Task: estimate the SevenNet-0 (machine-learned potential) result for ordered Cs0.5K0.5OsF6 (space group R-3m, rhombohedral).
Answer: bulk modulus 17 GPa

Q: What does MACE-MPA-0 (machine-learned potential) give for Ni5PdSi3 (space group Amm2, orthorhombic)?
A: The bulk modulus is 186 GPa.

Task: estimate the MACE-MPA-0 (machine-learned potential) result for Co4Fe4Mn2PdPt (space group C2/m, monoclinic).
Answer: bulk modulus 176 GPa

Task: estimate the rVV10 result for NbSeSnTe3 (space group Pm, monoclinic).
Answer: bulk modulus 28 GPa